Simulation summary

- vitreous LaAlO3, reaction Al-O + H2 → Al-H + H-O of one molecule with one Al-O bond, at one 1.81 Å bond picked as typical, with the attacked Al bonded to 5 O, and the leaving O to 2 Al and 1 La at angles of 114° and 125° to the bond, at the transition state: r2SCAN+rVV10 (remark: a learned potential made the glass; other bonds change too; the attacked bond doesn't fully break) imaginary wavenumber with the rest of the glass held still 711 cm-1, distance from the attacked Al to the leaving O 1.89 Å, distance from the attacked Al to the molecule's attacking H 2.13 Å, distance from the molecule's attacking H to the transferred H 1.25 Å, distance from the leaving O to the transferred H 1.08 Å
- normal-density amorphous SiO2 generated by bond switching, reaction Si-O + HBr → Si-Br + H-O of one molecule with one Si-O bond, at one 1.6 Å bond picked as typical, with the attacked Si bonded to 4 O, and the leaving O to 2 Si at an angle of 147° to the bond, at the transition state: r2SCAN+rVV10 (remark: the glass is a bond-switching model; the highest of 3 saddles; the attacked bond doesn't fully break; a higher saddle may lie on the way) imaginary wavenumber with the rest of the glass held still 592 cm-1, distance from the attacked Si to the leaving O 1.72 Å, distance from the attacked Si to the molecule's Br 3.54 Å, distance from the molecule's Br to the transferred H 2.55 Å, distance from the leaving O to the transferred H 1.00 Å
- vitreous HfSiO4, reaction Hf-O + HBr → Hf-Br + H-O of one molecule with one Hf-O bond, at one 1.99 Å bond picked for a low transition state, with the attacked Hf bonded to 5 O, and the leaving O to 1 Si and 1 Hf at an angle of 109° to the bond, at the transition state: r2SCAN+rVV10 (remark: a learned potential made the glass; the attacked bond doesn't fully break) imaginary wavenumber with the rest of the glass held still 175 cm-1, distance from the attacked Hf to the leaving O 2.07 Å, distance from the attacked Hf to the molecule's Br 3.09 Å, distance from the molecule's Br to the transferred H 1.55 Å, distance from the leaving O to the transferred H 1.44 Å
- vitreous SrTiO3, reaction Ti-O + NH3 → Ti-NH2 + H-O of one molecule with one Ti-O bond, at one 1.98 Å bond picked for a low transition state and for a low product, with the attacked Ti bonded to 5 O, and the leaving O to 3 Ti and 1 Sr at angles of 96°, 107° and 156° to the bond, at the transition state: r2SCAN+rVV10 (remark: a learned potential made the glass; other bonds change too; the attacked bond doesn't fully break) imaginary wavenumber with the rest of the glass held still 764 cm-1, distance from the attacked Ti to the leaving O 2.09 Å, distance from the attacked Ti to the molecule's N 2.49 Å, distance from the molecule's N to the transferred H 1.28 Å, distance from the leaving O to the transferred H 1.21 Å
- organosilicate glass (SiCOH) with CH3/Si = 1/3 (Si30C10O55H30 model), reaction Si-O + H2S → Si-SH + H-O of one molecule with one Si-O bond, at one 1.6 Å bond picked as typical, with the attacked Si bonded to 4 O, and the leaving O to 2 Si at an angle of 145° to the bond, at the transition state: r2SCAN+rVV10 (remark: the glass is a bond-switching model) imaginary wavenumber with the rest of the glass held still 169 cm-1, distance from the attacked Si to the leaving O 1.89 Å, distance from the attacked Si to the molecule's S 2.35 Å, distance from the molecule's S to the transferred H 1.74 Å, distance from the leaving O to the transferred H 1.10 Å
- silicon oxycarbide (amorphous, 9 at% C, 0 at% H, model formula Si42C10O64), reaction Si-O + HBr → Si-Br + H-O of one molecule with one Si-O bond, at one 1.63 Å bond picked as typical, with the attacked Si bonded to 4 O, and the leaving O to 2 Si at an angle of 134° to the bond, at the transition state: r2SCAN+rVV10 (remark: the glass is a bond-switching model; the attacked bond doesn't fully break) imaginary wavenumber with the rest of the glass held still 240 cm-1, distance from the attacked Si to the leaving O 1.83 Å, distance from the attacked Si to the molecule's Br 2.80 Å, distance from the molecule's Br to the transferred H 2.09 Å, distance from the leaving O to the transferred H 1.02 Å
- vitreous Na2Si2O5, reaction Na-O + H2 → Na-H + H-O of one molecule with one Na-O bond, at one 2.41 Å bond picked for a low transition state, with the attacked Na bonded to 4 O, and the leaving O to 1 Si and 4 Na at angles of 76°, 89°, 112° and 137° to the bond, at the transition state: r2SCAN+rVV10 (remark: a learned potential made the glass; other bonds change too) imaginary wavenumber with the rest of the glass held still 389 cm-1, distance from the attacked Na to the leaving O 3.06 Å, distance from the attacked Na to the molecule's attacking H 2.12 Å, distance from the molecule's attacking H to the transferred H 2.71 Å, distance from the leaving O to the transferred H 0.96 Å
- vitreous GeSe2, reaction Se-Se + HCl → Se-Cl + H-Se of one molecule with one Se-Se bond, at one 2.34 Å bond picked for a low transition state and for a low product, with the attacked Se bonded to 1 Se and 1 Ge, and the leaving Se to 1 Se and 1 Ge at an angle of 101° to the bond, at the transition state: r2SCAN+rVV10 (remark: a learned potential made the glass; other bonds change too; the highest of 2 saddles; the attacked bond doesn't fully break) imaginary wavenumber with the rest of the glass held still 733 cm-1, distance from the attacked Se to the leaving Se 2.88 Å, distance from the attacked Se to the molecule's Cl 2.32 Å, distance from the molecule's Cl to the transferred H 3.55 Å, distance from the leaving Se to the transferred H 2.01 Å
- vitreous As2Se3, reaction Se-Se + H2O → Se-OH + H-Se of one molecule with one Se-Se bond, at one 2.46 Å bond picked for a low transition state, with the attacked Se bonded to 1 As and 1 Se, and the leaving Se to 1 As and 1 Se at an angle of 80° to the bond, at the transition state: r2SCAN+rVV10 (remark: a learned potential made the glass) imaginary wavenumber with the rest of the glass held still 125 cm-1, distance from the attacked Se to the leaving Se 3.67 Å, distance from the attacked Se to the molecule's O 2.04 Å, distance from the molecule's O to the transferred H 1.62 Å, distance from the leaving Se to the transferred H 1.53 Å
- SiBCN glass (H atomic fraction 8%, model stoichiometry Si28B24N54C8H10), reaction B-C + CH3OH → B-OCH3 + H-C of one molecule with one B-C bond, at one 1.53 Å bond picked for a low transition state, with the attacked B bonded to 2 N and 1 C, and the leaving C to 2 B and 2 Si at angles of 86°, 113° and 129° to the bond, at the transition state: r2SCAN+rVV10 (remark: the glass is a bond-switching model) imaginary wavenumber with the rest of the glass held still 1303 cm-1, distance from the attacked B to the leaving C 1.65 Å, distance from the attacked B to the molecule's O 1.62 Å, distance from the molecule's O to the transferred H 1.23 Å, distance from the leaving C to the transferred H 1.44 Å
- amorphous H12Si108 (a-Si:H, 10 at.% H), reaction Si-H + HCl → Si-Cl + H2 of one molecule with one Si-H bond, at one 1.49 Å bond picked for a low transition state, with the attacked Si bonded to H at 1.49, Si at 2.40, Si at 2.44 and Si at 2.47 Å, and the leaving H to 1 Si, at the transition state: r2SCAN+rVV10 (remark: a learned potential made the glass; other bonds change too; the highest of 2 saddles; a higher saddle may lie on the way) imaginary wavenumber with the rest of the glass held still 163 cm-1, distance from the attacked Si to the leaving H 1.77 Å, distance from the attacked Si to the molecule's Cl 3.36 Å, distance from the molecule's Cl to the transferred H 1.99 Å, distance from the leaving H to the transferred H 0.84 Å